DFT results

r2SCAN meta-GGA gives Li2C2N2SeS (Pm) an electron effective mass of 1.40 m_e.
DFT-LDA predicts that HfSi3Se8 (C2/m) has an electronic density of states near the Fermi level (within about 0.4 eV) of 0.270 states/eV per atom.
PET-OMAD-S (machine-learned potential) predicts that Ti2MoGe2Si4 (C222) (-1.5% biaxial strain in the (100) plane) has a total energy per atom referenced to zero strain of 7.576 meV per atom and a mean in-plane stress (negative in compression) of -5.841 GPa.
MACE-MPA-0 (machine-learned potential) predicts that Co2PtFe8 (C2/m) (remark: without LO-TO splitting) has a highest phonon wavenumber at q = 0 (without LO–TO splitting) of 266 cm^-1.
GW (G₀W₀@r2SCAN) predicts that Ga4B3As7 (R3m) has a calculated VBM–CBM gap of 0.99 eV.
HSE06+D3(BJ) gives C10H4Cl5NO2S (P-1) (-3% uniaxial strain along [001]) (remark: doubtful) a hole effective mass mh* harmonically averaged over directions of 4.007 m_e.
PET-OMat-S (machine-learned potential) predicts that Sr4TaNbO9 (P3c1) has a V/N of 15.7 A^3/atom.
DFT-LDA predicts that ordered GaP0.25As0.25Sb0.5 (Amm2) (at 1.5 GPa) (remark: doubtful: the gap is so narrow that the bands may be crossed or inverted) has a calculated VBM–CBM gap of 0.12 eV.
GGA-PBEsol gives Sc2PtGa (P4/mmm) a minimum optical phonon frequency ω_min at the Γ point (imaginary modes negative) of 92.26 cm^-1.
MACE-MPA-0 (machine-learned potential) gives Nb2Cu (P63/mmc) (at 5 GPa) a V/N of 15.8 A^3/atom.
r2SCAN meta-GGA gives TiMoCo6 (P-6m2) (-2% biaxial strain in the (0001) plane) an electronic density of states near the Fermi level (within about 0.2 eV) of 0.763 states/eV per atom, a total energy per atom referenced to zero strain of 16.65 meV per atom and a mean in-plane stress (negative in compression) of -12.23 GPa.
MACE-MPA-0 (machine-learned potential) gives PuPb (Cmmm) a bulk modulus B0 of 61 GPa.
r2SCAN+rVV10 gives Pd5GaP (P4/mmm) a ΔEf of -0.60 eV atom⁻¹.
HSE06 hybrid DFT predicts that Na2ScSbSe4 (P2/m) (remark: doubtful) has a hole effective mass mh* harmonically averaged over directions of 0.342 m_e.
HSE06 hybrid DFT predicts that BaCaTi2O6 (Pmm2) (on the lattice of BaSrTi2O6) has a calculated minimum vertical band gap of 3.994 eV.
r2SCAN50 predicts that RbB3S5 (P1) (on the lattice of KB3S5) has a calculated minimum vertical band gap of 6.265 eV.
r2SCAN meta-GGA predicts that LiScTi2O6 (R3) has a ΔEf of -3.35 eV atom⁻¹.
WC gives CrPt7 (Fm-3m) (remark: doubtful) a degree of spin polarisation around EF of 30.92 %.
HSE06 hybrid DFT gives PbSnGePAs (P1) an electronic density of states near the Fermi level (within about 0.2 eV) of 0.115 states/eV per atom.
HSE06 hybrid DFT gives CdIn2SiO6 (R3) (+1.5% uniaxial strain along [0001]) a calculated VBM–CBM gap of 2.90 eV.
HSE06 hybrid DFT predicts that MnAl6 (Cmcm) (+2.4% shear strain between [001] and [100]) has an electronic density of states near the Fermi level (within about 0.4 eV) of 0.219 states/eV per atom.
rVV10 gives C2H9N4Te4P (Cc) (remark: without LO-TO splitting) a highest phonon wavenumber at q = 0 (without LO–TO splitting) of 3412 cm^-1.
vdW-DF2 gives RhPd4Zn5 (P4/mmm) (+1% uniaxial strain along [001]) a V/N of 15.8 A^3/atom.
rVV10 gives C10H5Cl2NO2 (P-1) (at 3 GPa) (remark: doubtful) an electron effective mass of 4.50 m_e.
GGA-PBEsol predicts that MoCoCu2 (P4/mmm) has an electronic density of states near the Fermi level (within about 0.2 eV) of 1.398 states/eV per atom, a mean Fermi velocity ⟨vF⟩ of 2.584 10⁵ m/s, a degree of spin polarisation around EF of 6.74 % and a maximum site-projected spin moment of 0.337 μ_B.
MACE-MPA-0 (machine-learned potential) gives Mn2Fe5Pt3 (P2/m) a V/N of 13.2 A^3/atom.
GFN1-xTB (tight binding) predicts that ordered Sn0.125Ge0.125Si0.75 (C2) (C2 order) has a ΔE vs. I-4 order of 25.85 meV per atom.
HSE06 hybrid DFT predicts that NaSrRhF6 (P312) (+2.4% biaxial strain in the (0001) plane) has an ε⊥ (normal to the (0001) plane) of -3.254 %.
GGA-PBEsol predicts that Cd4Bi2O (I4/mmm) has a V/N of 23.2 A^3/atom.
GGA-PBEsol gives Pt3Ni4 (Immm) (spins alternating (010) planes) an electronic density of states near the Fermi level (within about 0.4 eV) of 1.791 states/eV per atom, a maximum site-projected spin moment of 0.494 μ_B and an E − E(FM start) of 25.57 meV per Ni atom.
MS-B86bl predicts that Pb5Ge6C (Pm) (remark: doubtful: it includes the strain energy of another functional's geometry) has a ΔEf of 0.35 eV atom⁻¹.
HSE06+D3(BJ) gives C6Cl2N2S4 (P21/c) (at 4 GPa) an electron effective mass of 0.95 m_e.